{"formula": "amorphous InGaZnO4", "case": "O atom (neighbours Ga at 1.89 Å (which has 4 O), Ga at 1.91 Å (4 O), Zn at 2.08 Å (4 O), Zn at 2.14 Å (4 O); 2.8 Å from the defect) at an O vacancy (charge 0; the missing O was bonded to 2 Ga and 1 Zn; nearest metals Ga at 1.3 Å, Zn at 1.9 Å, Ga at 2.5 Å, Ga at 3.1 Å and Zn at 3.4 Å), broadened by 1 eV, energy scale aligned to the experimental peak of ZnO", "xc": "r2SCAN with a full core hole", "remark": "not checked against measurements; a learned potential made the glass", "O K-edge absorption cross section at the 1st of 2 peaks [Mb]": 1.37, "peak absorption cross section at the oxygen K edge (2nd peak out of 2) [Mb]": 0.45}